Crystal & Space group & Theory & Result \\
\hline
MnCo4Ge6 & I-42m & r²SCAN & E_f -0.07 eV atom⁻¹ \\
NaCo2B2 & I4/mmm & r²SCAN & volume per atom 12.7 Å^3/atom \\